First-principles data

formula	space group	system	theory	remark	result
amorphous InGaZnO4 (a-InGaZnO4)	-	O atom (neighbours Ga at 1.82 Å (which has 4 O), Ga at 1.89 Å (4 O), In at 2.12 Å (6 O); 2.58 Å from the defect) at interstitial H (charge -1; as H on metal; nearest metals Ga at 1.7 Å, Zn at 1.7 Å, Zn at 2.7 Å, Ga at 3.3 Å and Ga at 3.3 Å)	LAK ΔSCF on r2SCAN geometries	not checked against measurements; a learned potential made the glass; usually not the lowest form at this charge; includes a lasting rearrangement of the glass; without the cell's charged background, about 0.2 eV higher per unit of positive charge	core-level O 1s binding-energy shift (relative to its element's mean in the defect-free film) -0.13 eV
initially unpassivated InP(110) with bromine adsorbed to an areal density of 4.1 atoms/nm²	-	removal of one surface atom as InBr(g), 1.47 nm^2 surface supercell	r2SCAN+rVV10	not checked against measurements; a rebuilt layer, which a real surface needn't reach; an upper bound	removal energy (at the easiest site found, with any ligands taken from the surface) 3.26 eV
4H-SiC	-	Sc_Si–O_i center, 4H polytype, charge 0, spin 1/2, on the quasi-cubic site of Si, about Cs symmetry, nucleus: C with 1 O at 1.36 Å, 2 Si at 1.83 Å and 1 Sc at 2.42 Å, with the most spin	r2SCAN on HSE06 geometries	in a test radical the isotropic part was over 25% off the all-electron value	isotropic ¹³C hyperfine coupling a 118 MHz; axial ¹³C hyperfine coupling b (A∥ = a + 2b) 63.0 MHz
aqueous cleavage of the Si-H bond of SiH-H on an edge of a ten-atom cage cut from silicon and capped with H, as on a (100) face (a cluster model of silicon) by OH⁻ with N(CH3)4⁺	-	1 M pre-complexed etchant, +3 explicit H2O, associative route	r2SCAN-D4/SMD//B3LYP-D4	this method missed its lab check; the change with temperature is unreliable; B3LYP-D4 and ωB97M-V disagree, so the saddle may be misplaced	log10 of the Eyring rate per bond in s⁻¹ (80 °C, 1 mol/L of preassociated etchant) 3.1
gaseous Sc(OEt)2	-	name: diethoxoscandium	ωB97M-V//ωB97X-D3(BJ)	not checked against measurements	adiabatic ionization energy 5.58 eV
undercoordinated Si site (one dangling bond, three bonds to Si) occupied by As instead of Si near the interface between a film of HfO2 and its Si(001) substrate	-	0.6 Å below the upper HfO2/Si(001) interface (interface 1), in the Si	HISS	one site in one model; not checked against measurements	passivation reaction energy (negative if exothermic) exchanging atoms with grey As and Si (Fermi level at mid-gap of Si) -1.47 eV
wurtzite AlN	P63mc, No. 186	O_N–O_N center, charge -1, spin 1/2, about C1 symmetry, nucleus: N with 4 Al at 1.87 to 1.93 Å, 1.93 Å from the atom with the most spin	r2SCAN on HSE06 geometries	this charge is never the stable one	quadrupole coupling eQVzz/h of ¹⁴N 0.22 MHz; net spin on the atom (in its Voronoi cell) 0.050 electrons
initially clean Al(111) surface with F at a coverage of 3.6 × 10¹⁴ cm⁻²	-	recoil ejection of F from the surface, 0.83 nm² slab at 0 K, outermost F with 1 bond to substrate Al, launched at 7.732 eV along the outward normal, single run	r2SCAN molecular dynamics	-	rise of the F (at 6.33 fs) 0.54 Å; rise of the F (at 13.78 fs) 1.07 Å; rise of the F (at 21.23 fs) 1.51 Å; rise of the F (at 32.03 fs) 2.03 Å; rise of the F (at 44.91 fs) 2.55 Å; rise of the F (at 59.46 fs) 3.07 Å
double C substitution at adjacent upper and lower S sites of an isolated 2H-WS2 monolayer	-	-	DFT-HSE06	such values missed their lab check	transition level above valence band (+1/0) -0.13 eV; transition level below conduction band (+1/0) 2.49 eV; transition level relative to the vacuum level (+1/0) -6.24 eV; transition level above valence band (0/-1) 1.05 eV; transition level below conduction band (0/-1) 1.31 eV; transition level relative to the vacuum level (0/-1) -5.06 eV
baddeleyite-type HfO2	-	Lu_Hf–S_O center, charge 0, spin 1/2, on the O site with 3 Hf at a mean 2.08 Å, about C1 symmetry, nucleus: O with 3 Hf at 2.12 to 2.24 Å and 1 Lu at 2.29 Å, 2.89 Å from the atom with the most spin	r2SCAN on HSE06 geometries	this charge is never the stable one; in a test radical the isotropic part was over 25% off the all-electron value	isotropic ¹⁷O hyperfine coupling a -17.1 MHz; axial ¹⁷O hyperfine coupling b (A∥ = a + 2b) -6.96 MHz
interstitial H in amorphous In-Si-Zn oxide (In:Si:Zn = 3:1:2)	-	-	HSE06 (relaxed in HSE06)	a learned potential made the glass; not checked against measurements; the RPA puts such levels lower in energy; some of its traps are shallow in r2SCAN, and may ionise in a larger cell	standard deviation over samples of the transition level (+1/-1, between each charge's most stable site) 0.18 eV
elementary step Al(CH3)2* → Al(CH3)* + CH3* over Al/Cu-terminated CuAl2(101) (θ phase)	-	-	rev-vdW-DF2	this method missed its lab check	activation barrier from the adsorbed reactant 0.50 eV
hexagonal tantalum nitride TaN	P-62m, No. 189	Mo dissolved, chemical potentials bounded by the elemental phases or spontaneous vacancy formation, competing compounds not considered	PBEsol on r2SCAN geometries	not checked against measurements; may not be converged with the cell's size; this route is in doubt	equilibrium activation energy of diffusion as an interstitial, from its most stable site (Ta-rich) 9.69 eV; equilibrium activation energy of diffusion as an interstitial, from its most stable site (N-rich) 12.37 eV
anatase TiO2 (I41/amd) with Sb at 6.25% of the Ti positions and a dopant density of 1.8 × 10²¹ /cm³	-	neutral dopants on a regular lattice, r2SCAN cell of the dopant-free crystal, SOC off	DFT-r2SCAN	not checked against measurements	computed band gap of the undoped host 2.548 eV
hydroxylated MgO(111), with 13.1 bridging OH per nm²	-	reaction O-H* + ZnEt2 → O-ZnEt* + C2H6 (first ligand exchange), slab area 0.91 nm² per cell	transition-state theory on r2SCAN+rVV10	this method missed its lab check on barriers	log10 of the rate constant of crossing the barrier in s⁻¹ (from the adsorbed state, 100 °C) 4.9; log10 of the rate constant of crossing the barrier in s⁻¹ (from the adsorbed state, 200 °C) 6.5; log10 of the rate constant of crossing the barrier in s⁻¹ (from the adsorbed state, 300 °C) 7.6; log10 of the rate constant of crossing the barrier in s⁻¹ (from the adsorbed state, 400 °C) 8.4
amorphous Si2N2O with 1.7 NH2, 3.4 OH and 3.4 NH per nm²	-	etch step (*O)SiF3 + HCl(g) → *OH + SiClF3(g) (HCl breaking the last Si-O back bond; once the site has reacted with 2 HF; the site also has a dative bond to *NH2), at the Si that starts bonded to F at 1.64, F at 1.64, F at 1.67, N at 1.75 and O at 1.77 Å, whose 1.77 Å bond breaks, 1.18 nm² cell	transition-state theory on r2SCAN+rVV10	this method missed its lab check on barriers; a higher saddle may lie on the way; a proton is already shared or passed in the adsorbed state; its edge-sharing tetrahedra may be unusually reactive; one patch of a glass that a learned potential made; one site of one small amorphous model; other bonds change too; the reference surface relaxed to a lower form; the surface is metastable, as it has a lower form	log10 of the rate constant of crossing the barrier in s⁻¹ (from the adsorbed state, 25 °C) -33.9; log10 of the rate constant of crossing the barrier in s⁻¹ (from the adsorbed state, 250 °C) -13.7; log10 of the rate constant of crossing the barrier in s⁻¹ (from the adsorbed state, 600 °C) -2.8
a-InGaZnO (In:Ga:Zn = 1:4:1)	-	Ga atom (bonded to 5 O; 3.78 Å from the defect) at an O vacancy (charge +2; the missing O was bonded to 1 In, 1 Ga and 1 Zn; nearest metals Zn at 2.2 Å, In at 2.4 Å, Ga at 2.7 Å, Ga at 3.2 Å and Ga at 3.8 Å)	LAK on r2SCAN geometries	such values missed their lab check; a learned potential made the glass; the sign means little, as η is near 1	quadrupole coupling C_Q of ⁷¹Ga 11.1 MHz
rutile GeO2	P42/mnm	Co on Ge's site, net spin 0 μB at charge -1 and 1 μB at charge -2, in a metastable form at charge -2	DFT-HSE06	a lower electronic state was found	mass-weighted displacement ΔQ between the charge states (-1/-2) 1.22 amu^½ Å; largest displacement of an atom between the charge states (-1/-2) 0.11 Å
hexagonal vanadium nitride VN	P-6m2, No. 187	point defect Rh_V	PBEsol on r2SCAN geometries	not checked against measurements	solution energy (against bulk Rh and bulk V) 4.51 eV
iodine transfer from adsorbed SiI3N(C(CH3)(NCH3))(CH3) to the Co/Si-terminated CoSi2(110) surface leaving adsorbed SiI2N(C(CH3)(NCH3))(CH3)	-	-	harmonic transition-state theory on r2SCAN+rVV10//rev-vdW-DF2	the same calculation in rev-vdW-DF2 missed its lab check on barriers; the saddle has no imaginary mode on a rigid slab; DFT didn't follow the whole path	log10 of the backward rate constant in s⁻¹ (300 °C, per site at unit coverages) -8.8; log10 of the reaction probability per collision from the gas (300 °C) 0.0
bixbyite In2O3	Ia-3, No. 206	Sn_In–O_i center, charge state +1, C1 symmetry	RPBE at r2SCAN's lattice	-	bond length O-O (at the defect) 1.493 Å
a-InGaZnO (In:Ga:Zn = 5:1:3)	-	Zn atom (bonded to 4 O and 1 H; to 5 O without the defect; 1.72 Å from the defect) at an O vacancy holding two H (charge 0; as two H on metals; the missing O was bonded to 2 In, 1 Ga and 1 Zn; nearest metals Zn at 2.1 Å, Ga at 2.1 Å, In at 2.2 Å, In at 2.3 Å and In at 3.4 Å)	DFT-r2SCAN	such values missed their lab check; a learned potential made the glass	quadrupole coupling C_Q of ⁶⁷Zn 15.2 MHz; field-gradient asymmetry η 0.13
cubic gallium aluminum arsenide Ga7AlAs8	F-43m, No. 216	point defect Ir_Al, ordered phase of the alloy	DFT-HSE06	a charge may not be stable	highest stable charge 2 e
Ni	Fm-3m	free-standing 0.87 nm diameter [110] nanowire, 14 atoms per repeat, 300 K, current along the wire	DFT-PBEsol	not checked against measurements	ballistic conductance (Fermi level shifted by -0.2 eV) 12.2 G₀; ballistic conductance (Fermi level shifted by -0.1 eV) 12.5 G₀; ballistic conductance (Fermi level shifted by +0.1 eV) 12.1 G₀; ballistic conductance (Fermi level shifted by +0.2 eV) 11.3 G₀